Simulation summary

ωB97M-V//ωB97X-D3(BJ) run on removal of one chlorine atom from an isolated HfCl3(NC4H8) molecule to leave HfCl2(NC4H8), ligand: pyrrolidino (remark: not checked against measurements) finished: bond strength (BDE, 0 K) = 5.33 eV
LAK on r2SCAN geometries run on amorphous oxide with a metal composition of In:Ga:Zn = 1:1:2, Ga atom (bonded to 4 O; 3.75 Å from the defect) at an O vacancy holding one H (charge -1; as H on metal; the missing O was bonded to 2 Ga and 1 Zn; nearest metals In at 1.8 Å, Zn at 2.1 Å, Ga at 2.7 Å, In at 3.0 Å and Ga at 3.1 Å) (remark: such values missed their lab check; a learned potential made the glass; it may ionize in a larger cell; metals trap two of the electrons, and in HSE06 such forms are almost never as stable as charge +1; the sign means little, as η is near 1) finished: ⁷¹Ga quadrupole coupling constant (C_Q) = 16.6 MHz